Computed values

compound, case, method, remark, ⁶⁷Zn quadrupole coupling constant (C_Q) [MHz]
low-density a-InGaZnO4 (ρ = 5.24 g/cm³), "Zn atom (bonded to 4 O; 3.41 Å from the defect) at an O vacancy (charge +2; the missing O was bonded to 1 In, 1 Ga and 1 Zn; nearest metals In at 1.8 Å, Zn at 2.1 Å, Ga at 2.5 Å, Zn at 2.8 Å and Zn at 3.1 Å)", LAK on r²SCAN geometries, such values missed their lab check; a learned potential made the glass; includes a lasting rearrangement of the glass, 41.8